compound  space group  functional  bulk modulus [GPa]
CdRhF6  R-3  r2SCAN meta-GGA  29
MgCoRhGe  F-43m  r2SCAN meta-GGA  148